DFT results

SCAN gives a (110) slab of tetragonal sodium gallate (space group I-42d, no. 122) (3.7 Å film) a CBM depth below vacuum of 2.11 eV.
SCAN+rVV10 gives a (010) slab of monoclinic Mg3S2Se (space group Cc, no. 9) (6.1 Å film) a CBM depth below vacuum of 2.88 eV.
DFT-r2SCAN gives a (110) slab of tetragonal aluminum niobate (space group I41md, no. 109) (9.1 Å film) a CBM depth below vacuum of 5.03 eV.
HISS gives a (001) slab of tetragonal lanthanum vanadate (space group I41/a, no. 88) (5.9 Å film) a CBM depth below vacuum of 2.77 eV.
HSE12 predicts that a (100) slab of orthorhombic strontium peroxide (space group Cmcm, no. 63) (12.9 Å film) has a CBM depth below vacuum of 1.01 eV.
DFT-HSE06 gives a sheet of MgGe2I6 (space group C2/m) (2 layers) a CBM depth below vacuum of 3.25 eV.
DFT (LDA) gives a (010) slab of monoclinic BaScAuSe3 (space group P21/m, no. 11) (4.1 Å film) a CBM depth below vacuum of 3.91 eV.
DFT-PBEsol predicts that a P atom occupying a S lattice site in a sheet of NbS2H (1 in 18) (remark: doubtful) has a CBM depth below vacuum of 6.43 eV.
r2SCAN+D3(BJ)-ATM gives a (100) slab of orthorhombic ordered In0.6Ga0.4P (space group Imm2, no. 44) (8.0 Å film) a CBM depth below vacuum of 3.99 eV.
HSE12 predicts that a (11-20) slab of trigonal ordered Mg0.5Zn0.5S (space group P3m1, no. 156) (9.7 Å film) has a CBM depth below vacuum of 2.77 eV.
HISS predicts that a (101) slab of tetragonal K2MnCl4Br2 (space group I4/mmm, no. 139) (11.3 Å film) has a CBM depth below vacuum of 5.95 eV.
GAM gives a (010) slab of orthorhombic Ca2CdAs2 (space group Cmc21, no. 36) (16.2 Å film) a CBM depth below vacuum of 2.70 eV.
DFT-HSE06 predicts that the (110) surface of CsRbTe3 (space group Cmc21) (6.8 Å film) has a CBM depth below vacuum of 2.37 eV.
As measured, SnO2 (P42/mnm) has an electron affinity of 4.8 eV. rev-vdW-DF2 predicts that a sheet of trigonal tin dioxide (space group P-3m1, no. 164) (1 layer) has a CBM depth below vacuum of 6.00 eV.
DFT-r2SCAN predicts that a (110) slab of cubic potassium hexafluorogermanate (11.6 Å film) has a CBM depth below vacuum of 1.81 eV.
DFT-PBEsol predicts that a (100) slab of tetragonal Cd3Zn2SeTe4 (space group I-4m2, no. 119) (8.8 Å film) has a CBM depth below vacuum of 3.91 eV.
sX-LDA predicts that a (11-20) film of KIrS2 (about 11 Å thick (on the ordered crystal's own axes)) has a CBM depth below vacuum of 2.98 eV.
HSE12s gives a (110) slab of cubic K3CrH6 (space group Fm-3m, no. 225) (11.9 Å film) a CBM depth below vacuum of 1.42 eV.
DFT-PBEsol predicts that a (100) slab of orthorhombic ordered Cd0.6Zn0.4S (space group Imm2, no. 44) (7.9 Å film) has a CBM depth below vacuum of 4.11 eV.
Measurements on TiO2 (phase not stated) find an electron affinity of 4.8 eV (single crystal, (110) face, derived from measured work function minus bulk Fermi level depth, UPS and conductivity). vdW-DF3-opt1 predicts that a (110) slab of titanium dioxide-II (10.5 Å film) has a CBM depth below vacuum of 4.76 eV.
DFT-HSE06 predicts that the (100) surface of ScIn3GaN5 (space group Imm2) (6.9 Å film) (remark: doubtful: the cells may differ in a second way, such as a distortion that only some of them made, so their differences needn't come from the stated change) has a CBM depth below vacuum of 4.10 eV.
vdW-DF3-opt2 gives a (110) slab of cubic Cs2AgGaCl6 (space group Fm-3m, no. 225) (14.3 Å film) a CBM depth below vacuum of 5.24 eV.
HISS gives the (11-20) surface of Ga4BAs4Sb (space group R3m) (3.9 Å film) a CBM depth below vacuum of 3.64 eV.
DFT-r2SCAN predicts that a sheet of rhombohedral ZrTeHI (space group R3m, no. 160) (2 layers) (remark: doubtful) has a CBM depth below vacuum of 2.74 eV.
SCAN predicts that a (110) slab of monoclinic gallium tantalate (space group C2/m, no. 12) (3.6 Å film) has a CBM depth below vacuum of 3.50 eV.
DFT-r2SCAN predicts that a (010) slab of monoclinic ordered Ga0.8Al0.2As (space group Cm, no. 8) (4.0 Å film) has a CBM depth below vacuum of 3.59 eV.
HSEsol gives a (100) slab of orthorhombic LuCoH3 (space group Cmcm, no. 63) (7.1 Å film) (remark: doubtful: this k-mesh is coarse for a metal) a CBM depth below vacuum of 2.80 eV.
DFT-r2SCAN gives a (11-20) slab of rhombohedral Na3LaCl6 (space group R-3, no. 148) (10.5 Å film) a CBM depth below vacuum of 2.94 eV.
rev-vdW-DF2 predicts that a sheet of rhombohedral ZnPS3 (space group R-3, no. 148) (2 layers) has a CBM depth below vacuum of 4.10 eV.
DFT-HSE06 predicts that a (100) slab of orthorhombic RbAuS2 (space group Cmcm, no. 63) (11.4 Å film) has a CBM depth below vacuum of 3.29 eV.
As measured, CuInS2 (chalcopyrite, I-42d) has an electron affinity of 4.04 eV. DFT-r2SCAN gives a (11-20) slab of rhombohedral copper indium sulfide (space group R3m, no. 160) (5.8 Å film) a CBM depth below vacuum of 4.46 eV.
r2SCAN+D3(BJ)+SOC gives the (11-20) surface of In2GaNSb2 (space group P3m1) (10.3 Å film) a CBM depth below vacuum of 4.43 eV.